Compound  Symmetry  System  Method  Remark  Result
TiSnGeO₆  P3̄1c, No. 163  temperature: 300 K  r2SCAN  -  a-axis lattice thermal conductivity of a single 100 nm grain 8.1 W/m·K; κL along b in a single 100 nm grain 8.1 W/m·K; κL along c in a single 100 nm grain 8.8 W/m·K
AgCuGa2O4  P-6m2  -  HSE06  -  high-frequency relative permittivity 4.91; optical index n 2.22; birefringence magnitude 0.159; below-gap reflectance 0.143; clamped-ion polarisability 12.3 Å³ per formula unit
La₄Al₂O₉  P2₁/c, No. 14  -  r2SCAN  -  highest phonon frequency ω_max 888 cm⁻¹; highest Γ-point LO phonon wavenumber 888 cm⁻¹; first moment of the normalized phonon density of states 339 cm⁻¹; Debye temperature from the mean phonon frequency 650 K; widest gap in the phonon density of states 111 cm⁻¹; zero-point vibrational energy (ZPVE) 63.0 meV atom⁻¹
GaSiTe3  P-31m  -  r2SCAN+SOC  The undoped crystal's own electrons and holes change the coefficient by 10 μV/K or more up to 10¹⁸ per cm³ at 300 K, up to 10¹⁹ at 600 K and up to 10²⁰ at 900 K, and the second set's often at heavier doping and lower temperature too. Those values, of which some even have their sign reversed, hang on the gap, and on giving electrons and holes the same relaxation time. r2SCAN usually makes a gap too narrow. HSE06 gives these bands a gap of 0.42 eV  intrinsic carrier conc. (T = 300 K) 5.2e+17 cm⁻³; intrinsic carrier conc. (T = 600 K) 9e+18 cm⁻³; intrinsic carrier conc. (T = 900 K) 3.8e+19 cm⁻³
Cs₂Hg₃Sn₂S₈  P1̄, No. 2  -  r2SCAN and r2SCAN+rVV10  -  highest longitudinal-optic (LO) polar mode frequency 371 cm⁻¹
MgHg₂Te₃  Cmc2₁, No. 36  -  r2SCAN and r2SCAN+rVV10  signs depend on the cell's orientation  clamped-ion electro-optic coefficient r33 -8.21 pm/V; clamped-ion electro-optic coefficient r23 3.70 pm/V; clamped-ion electro-optic coefficient r51 3.40 pm/V; clamped-ion electro-optic coefficient r42 3.65 pm/V; clamped-ion electro-optic coefficient r13 3.50 pm/V
BaPt  P6₃/mmc, No. 194  electron carriers  HSE06+SOC  -  Seebeck coefficient α for a doping density of 1e+18/cm³ at 300 K -16 uV/K; Seebeck coefficient α for a doping density of 1e+19/cm³ at 300 K -17 uV/K; Seebeck coefficient α for a doping density of 1e+20/cm³ at 300 K -19 uV/K; Seebeck coefficient α for a doping density of 1e+21/cm³ at 300 K -25 uV/K
Hf₄AlAs  I422, No. 97  -  r2SCAN  -  median phonon energy weighted by contribution to the resistivity at 77 K 13 meV
AgMnV2O7  C2  at 300 K  r2SCAN+U  -  third-order force as a percentage of the second-order force for classical thermal displacements 17; four-phonon scattering as a percentage of all scattering of heat-carrying phonons 19; percentage of κ_lat carried by phonon coherences 42
BaY₂S₄  Pnma, No. 62  -  r2SCAN and r2SCAN+rVV10  -  high-frequency relative permittivity 5.48; ε_ion 8.36; optical index n 2.34; birefringence magnitude 0.060; below-gap reflectance 0.161; clamped-ion polarisability 25.5 Å³ per formula unit
LaNiSi  I4₁md, No. 109  -  r2SCAN  -  critical temperature Tc (Coulomb pseudopotential μ* = 0.10) 7.0 K; critical temperature Tc (Coulomb pseudopotential μ* = 0.16) 3.9 K
MgSnF4  P-1  holes  r2SCAN+SOC  -  Seebeck coefficient α for a doping density of 1e+18/cm³ at 300 K 618 uV/K; Seebeck coefficient α for a doping density of 1e+19/cm³ at 300 K 420 uV/K; Seebeck coefficient α for a doping density of 1e+20/cm³ at 300 K 227 uV/K; Seebeck coefficient α for a doping density of 1e+21/cm³ at 300 K 65 uV/K
MgSn₃Te₄  P4/mmm, No. 123  -  r2SCAN+rVV10  -  vib. free energy (50 K) 14 meV atom⁻¹; vib. free energy (100 K) 6 meV atom⁻¹; vib. free energy (200 K) -27 meV atom⁻¹; vib. free energy (298 K) -72 meV atom⁻¹; vib. free energy (600 K) -254 meV atom⁻¹; vib. free energy (1000 K) -556 meV atom⁻¹
LuMoO₄  C2/c, No. 15  temperature: 300 K  r2SCAN+U  -  κL along a 6.5 W/m·K; κ_lat (b axis) 4.9 W/m·K; LTC along the c-axis 6.4 W/m·K
BaCuInF7  C2/c  -  r2SCAN  -  mean force-constant self-term for Ba 92 N/m; mean force-constant self-term for Cu 254 N/m; mean force-constant self-term for In 346 N/m; mean force-constant self-term for F 109 N/m
Rb₃AlO₃  C2/m, No. 12  -  r2SCAN  -  highest phonon frequency ω_max 784 cm⁻¹; highest Γ-point LO phonon wavenumber 784 cm⁻¹
KPt₂S₃  R3̄m, No. 166  -  r2SCAN  -  NN Pt–S separation 2.34 Å; NN K–S separation 3.30 Å
SrAg₂SiSe₂S₂  C2, No. 5  -  HSE06+SOC  -  900 K conductivity-to-relaxation-time ratio (undoped) 0.00073 ×10¹⁸ per Ω m s
Zn₂GeSe₄  I4̄2m, No. 121  -  r2SCAN  -  static dielectric constant κ 9.5
dysprosium orthovanadate (DyVO₄)  I4₁/amd, No. 141  electron carriers  HSE06  -  maximum S²σ/τ at 300 K 4.3 ×10¹⁰ W/(m K² s); maximum S²σ/τ at 600 K 12 ×10¹⁰ W/(m K² s); maximum S²σ/τ at 900 K 20 ×10¹⁰ W/(m K² s)
germanous oxide (GeO)  Imm2, No. 44  -  r2SCAN and r2SCAN+rVV10  -  highest longitudinal-optic (LO) polar mode frequency 697 cm⁻¹
rhombohedral NdOF  R-3m  -  r2SCAN  -  NN Nd–O separation 2.37 Å; NN Nd–F separation 2.52 Å
BaB₂S₄  Cc, No. 9  -  r2SCAN  -  rms atomic displacement of barium per Cartesian direction at 298 K 0.137 Å; rms atomic displacement of boron per Cartesian direction at 298 K 0.112 Å; rms atomic displacement of sulfur per Cartesian direction at 298 K 0.125 Å
Sr2Zr7O16  R-3  at 300 K  r2SCAN  -  median free path of the heat carriers 39 nm; median group velocity of heat-carrying phonons 3.8 km s⁻¹; median τph (heat carriers) 9.4 ps
LiNbO3-type ZnSnO3  R3c  -  r2SCAN  -  Fröhlich α for holes 4.6; Fröhlich α for electrons 1.2
dimercury sulfate (Hg₂SO₄)  P2/c, No. 13  electron carriers  r2SCAN+SOC  -  Seebeck coefficient α for a doping density of 1e+18/cm³ at 600 K -480 uV/K; Seebeck coefficient α for a doping density of 1e+19/cm³ at 600 K -285 uV/K; Seebeck coefficient α for a doping density of 1e+20/cm³ at 600 K -115 uV/K
RhS2  Pa-3  -  r2SCAN  -  highest phonon frequency ω_max 362 cm⁻¹; first moment of the normalized phonon density of states 224 cm⁻¹; Debye temperature from the mean phonon frequency 429 K; widest gap in the phonon density of states 30 cm⁻¹; zero-point vibrational energy (ZPVE) 41.6 meV atom⁻¹; specific isochoric heat capacity cv at T = 298 K 0.403 J/g·K
LaScTeO₆  P3̄1c, No. 163  temperature: 300 K  r2SCAN  -  κL along a 6.2 W/m·K; κ_lat (b axis) 6.2 W/m·K; LTC along the c-axis 5.1 W/m·K
TiSn₃O₈  Immm, No. 71  -  r2SCAN  -  temperature coefficient of the conduction band edge at 300 K (fixed lattice) -0.08 meV/K; zero-point renormalization of the conduction band minimum at fixed lattice parameters -190 meV; fixed-lattice ΔE_CBM(300 K) -195 meV
Ba₂Y₃Si₂O₈F₅  Pba2, No. 32  -  r2SCAN  -  wavenumber of the most intense Raman band 874 cm⁻¹; percentage of the total Raman spectral area in the strongest line 11; Raman scattering efficiency of the most intense mode 12 ×10⁻⁹ per cm per sr; Raman efficiency (total) 110 ×10⁻⁹ per cm per sr; mean optical dielectric constant 2.89
Ho₂CdGe₂  P4/mbm, No. 127  -  r2SCAN  -  temperature coefficient of resistivity at 300 K 0.35 % per K; volume resistivity at 77 K 7.1 μΩ·cm; 8 nm wire resistivity at 300 K along the best of three axes 47 μΩ·cm; current-weighted average electron MFP ⟨ℓ⟩ at 300 K 8.8 nm; Drude momentum relaxation time at 300 K 14 fs; electronic part of the thermal conductivity at 300 K derived from the electrical resistivity via the W–F law 19 W/m·K
alpha-Ta2C  P-3m1  holes  r2SCAN+SOC  The undoped crystal's own electrons and holes change the coefficient by 10 μV/K or more up to 10²¹ per cm³ at 300 K, up to 10²¹ at 600 K and up to 10²¹ at 900 K, and the second set's often at heavier doping and lower temperature too. Those values, of which some even have their sign reversed, hang on the overlap, and on giving electrons and holes the same relaxation time. r2SCAN can close a real gap. HSE06 gives these bands no gap  Seebeck coefficient α for a doping density of 1e+18/cm³ at 600 K -51 uV/K; Seebeck coefficient α for a doping density of 1e+19/cm³ at 600 K -51 uV/K; Seebeck coefficient α for a doping density of 1e+20/cm³ at 600 K -51 uV/K; Seebeck coefficient α for a doping density of 1e+21/cm³ at 600 K -51 uV/K